RuTi (Pm-3m), Mn diffusing by the vacancy mechanism, substitutional on the Ti site, paired with V_Ti by PBEsol on r2SCAN geometries (remark: not checked against measurements; an upper bound; a lower path may be missing; activation energies built on it missed their lab check) → activation energy for migration in three dimensions 2.65 eV, E_saddle,max (solute hops) − E_min (solute–vacancy pair) 2.48 eV
Ti2AlN (P63/mmc), V migration by the vacancy mechanism, on Al's site, paired with a vacancy of Al by r2SCAN meta-GGA (remark: not checked against measurements; an upper bound; activation energies built on it missed their lab check) → E_m in the (001) plane 0.94 eV, E_saddle,max (solute hops) − E_min (solute–vacancy pair) 0.87 eV
molybdenum monocarbide (MoC) (P-6m2), Na diffusing by the vacancy mechanism, substitutional on the Mo site, paired with V_Mo by r2SCAN meta-GGA (remark: not checked against measurements; activation energies built on it missed their lab check) → E_m in the (001) plane 3.39 eV, upper bound on the migration barrier for three-dimensional diffusion 3.76 eV, E_saddle,max (solute hops) − E_min (solute–vacancy pair) 1.22 eV
gold (Au) (Fm-3m), Sc diffusing by the vacancy mechanism, substitutional on the Au site, paired with V_Au by PBEsol on r2SCAN geometries (remark: not checked against measurements) → activation energy for migration in three dimensions 0.95 eV, E_saddle,max (solute hops) − E_min (solute–vacancy pair) 0.95 eV, impurity–vacancy binding energy (positive if attractive) 0.00 eV